Relaxed structures from a DFT study of the aqueous cleavage of the Si-O bond of Si(OSiH3)(OH)2-OSiH3 (a cluster model of SiO2) by HF2⁻; 2 further explicit waters

They can include metastable forms and fragments. Learned potentials proposed many of the starting structures.

The reactants' complex (2 F, 13 H, 6 O and 3 Si atoms, charge -1, singlet), relaxed in B3LYP-D4 in a continuum of water:
24
pbc="F F F"
O -0.051 1.138 -1.125
Si -0.657 0.454 0.218
O -1.683 -0.773 -0.064
O -1.477 1.589 1.036
Si -1.808 3.185 1.277
O 0.585 -0.079 1.161
Si 1.183 0.138 2.69
F -0.17 -1.723 -3.788
F 1.361 -0.342 -2.733
O -0.612 -2.9 -1.302
O 1.963 -1.977 -0.644
H 0.5 0.597 -1.754
H -1.33 -1.589 -0.519
H -2.632 3.701 0.158
H -0.545 3.957 1.359
H -2.554 3.304 2.549
H 2.473 -0.584 2.761
H 1.389 1.582 2.953
H 0.237 -0.415 3.688
H 0.532 -1.086 -3.335
H -0.597 -2.619 -2.24
H 1.678 -1.41 0.096
H 1.895 -1.387 -1.429
H 0.32 -2.76 -1.014

The products' complex (2 F, 13 H, 6 O and 3 Si atoms, charge -1, singlet), relaxed in B3LYP-D4 in a continuum of water:
24
pbc="F F F"
O 0.301 -0.685 2.17
Si -0.629 -1.505 1.144
O -2.001 -0.785 0.681
O 0.231 -2.041 -0.126
Si 0.177 -2.885 -1.543
O 0.94 1.499 -0.735
Si 2.084 0.637 -1.55
F -1.108 -2.814 1.957
F 0.926 1.711 1.772
O -1.812 1.535 -0.556
O -1.397 2.937 1.804
H 0.556 0.286 2.016
H -1.961 0.086 0.179
H -0.389 -4.233 -1.296
H 1.559 -3.006 -2.054
H -0.668 -2.168 -2.527
H 3.063 1.548 -2.2
H 1.406 -0.149 -2.608
H 2.819 -0.273 -0.637
H 1.003 1.613 0.269
H -1.806 2.114 0.244
H -0.861 1.513 -0.814
H -0.51 2.493 1.876
H -1.922 2.571 2.532

An intermediate (2 F, 13 H, 6 O and 3 Si atoms, charge -1, singlet), relaxed in B3LYP-D4 in a continuum of water:
24
pbc="F F F"
O -0.119 -1.902 0.657
Si 0.095 -0.266 0.952
O 1.553 0.495 0.553
O -1.094 0.632 1.719
Si -1.448 1.014 3.275
O -0.57 0.175 -0.624
Si -1.728 1.287 -0.96
F 0.769 -0.699 2.498
F 0.354 -3.425 -2.591
O 2.988 -0.119 -1.694
O 0.625 -1.024 -2.702
H -0.53 -2.079 -0.201
H 2.197 0.447 1.276
H -1.781 -0.19 4.077
H -0.333 1.741 3.931
H -2.636 1.902 3.243
H -1.393 2.64 -0.446
H -1.815 1.372 -2.443
H -3.069 0.9 -0.453
H 0.476 -2.415 -2.625
H 3.297 0.704 -2.102
H 2.498 0.163 -0.881
H 0.108 -0.593 -1.967
H 1.556 -0.759 -2.491

An intermediate (2 F, 13 H, 6 O and 3 Si atoms, charge -1, singlet), relaxed in B3LYP-D4 in a continuum of water:
24
pbc="F F F"
O -0.292 -0.602 1.827
Si -0.749 -0.79 0.256
O -2.053 0.06 -0.358
O 0.191 -1.674 -0.792
Si 0.263 -3.223 -1.344
O 0.333 0.667 -0.292
Si 1.574 0.52 -1.418
F -1.718 -2.137 0.651
F 0.161 2.794 0.749
O -2.518 2.74 0.414
O 1.279 1.479 2.754
H 0.333 0.116 2.08
H -2.889 -0.423 -0.269
H -0.993 -3.601 -2.036
H 0.518 -4.174 -0.235
H 1.388 -3.282 -2.307
H 1.065 0.11 -2.743
H 2.645 -0.381 -0.947
H 2.122 1.895 -1.522
H 0.223 1.658 0.178
H -2.477 1.807 0.115
H -1.572 2.931 0.599
H 0.939 2.111 2.074
H 2.227 1.398 2.569
